Simulation summary

KNaMnH9 (space group Pnma)
functional: r²SCAN
m_e*: 2.60 mₑ

LiVO(PO4) (space group P-1)
functional: r2SCAN+U
m_e*: 3.10 mₑ

CaSn(AsO4)2 (space group C2/m)
functional: r²SCAN
m_e*: 0.47 mₑ

CdNiCl4 (space group C2/m)
functional: r2SCAN+U+rVV10
m_e*: 6.80 mₑ

Na3CoH6 (space group Pnma)
functional: r²SCAN
m_e*: 0.84 mₑ

LaSnTe3 (space group C2/m)
functional: r2SCAN+rVV10
m_e*: 0.25 mₑ

C8H5Cl2NO2S4 (space group P-1)
functional: r2SCAN+rVV10
m_e*: 8.60 mₑ

Ca3SmSb3 (space group Cc)
functional: r2SCAN+rVV10
m_e*: 1.30 mₑ

K2BiNpS4 (space group P2/m)
functional: r2SCAN+rVV10
m_e*: 0.56 mₑ

Li4MnTiO6 (space group C2)
functional: r2SCAN+U
m_e*: 4.30 mₑ

BaSrCa2Cl8 (space group P2/m)
functional: r2SCAN+rVV10
m_e*: 0.67 mₑ

Ba4OSe3 (space group Pmm2)
functional: r2SCAN+rVV10
m_e*: 0.45 mₑ

La2HfO5 (space group Cmcm)
functional: r²SCAN
m_e*: 0.62 mₑ

Sr16Cu8O23 (space group P-1)
functional: r²SCAN
m_e*: 20.00 mₑ

Li4Dy3HoTe8 (space group R-3m)
functional: r2SCAN+rVV10
m_e*: 0.40 mₑ

Sc7V9O24 (space group P1)
functional: r2SCAN+U
m_e*: 25.00 mₑ

MnF5 (space group Pbcm)
functional: r2SCAN+U+rVV10
m_e*: 19.00 mₑ

PbCePa2O8 (space group I-4m2)
functional: r²SCAN
m_e*: 13.00 mₑ

Rb2ThCl4F2 (space group C2/m)
functional: r2SCAN+rVV10
m_e*: 12.00 mₑ

BaSrGa4O8 (space group P-31m)
functional: r²SCAN
m_e*: 0.37 mₑ

CsAtO3 (space group R3m)
functional: r²SCAN
m_e*: 0.50 mₑ

K6MnTe4 (space group P63mc)
functional: r2SCAN+rVV10
m_e*: 0.43 mₑ

Cu5ZnO8 (space group F-43m)
functional: r²SCAN
m_e*: 2.10 mₑ

Ba3CeMn2O9 (space group P-3m1)
functional: r2SCAN+U
m_e*: 7.40 mₑ

cadmium oxalate (CdC2O4) (space group P21/c)
functional: r²SCAN
m_e*: 4.60 mₑ

MnFeF5·2H2O (space group Imma)
functional: r2SCAN+U
m_e*: 5.80 mₑ

Cs8In2O7 (space group P21/c)
functional: r2SCAN+rVV10
m_e*: 0.39 mₑ

Tm2Te5O13 (space group P-1)
functional: r2SCAN+rVV10
m_e*: 1.30 mₑ

Ge3As2P (space group C2/m)
functional: r2SCAN+rVV10
m_e*: 0.40 mₑ

RbDyCdBr6 (space group P-31c)
functional: r2SCAN+rVV10
m_e*: 0.89 mₑ

SrAl2As2 (space group R-3m)
functional: r2SCAN+rVV10
m_e*: 0.34 mₑ

Sr2CaBr6 (space group P42/mnm)
functional: r2SCAN+rVV10
m_e*: 0.39 mₑ